Calculated properties

| compound | symmetry | system | functional | result |
|---|---|---|---|---|
| tetragonal Au5Pd | P4/mmm, no. 123 | - | PBEsol+DMFT | largest local d moment surviving at long times in the paramagnet 0.009 μ_B; maximum equal-time d-shell moment 0.604 μ_B; quasi-particle mass in units of the bare band mass 1.008 |
| trigonal Nb7W6O30 | P3, no. 143 | - | r2SCAN meta-GGA | electronic density of states near the Fermi level (within about 0.4 eV) 0.361 states/eV per atom |
| monoclinic Ag2ZnGeSe2Te2 | C2, no. 5 | - | PET-OMat-S (machine-learned potential) | volume 28.5 Å³ per atom |
| rhombohedral Ga4NAs2P | R3m, no. 160 | at 7.5 GPa | revTPSS | electronic density of states near the Fermi level (within about 0.2 eV) 0.059 states/eV per atom |